Formula, Case, Theory, Remark, Transition level above valence band of 4H-SiC (+2/0) [eV]
C_Si near the 4H-SiC(11-20)/SiO2 interface, "0.6 Å into the amorphous SiO2 from interface 2, at a site bonded to 1 C + 3 O", TASK, one site in one model; the same calculation in HSE06 missed its lab check, 0.07